Computed values

With r2SCAN, with faces that a learned potential relaxed and DFT didn't, we obtain for KMg₂RhSb₃O₁₁(OH) in No. 2 a 5 nm particle formation energy from slabs optimized with a machine learning potential rather than DFT of -1.696 eV per atom. Calculations on In₂Nb₃HS₆ in No. 165 (face: (0 0 1)) with r2SCAN+rVV10 yield a {0001} Wulff area fraction of 66 %.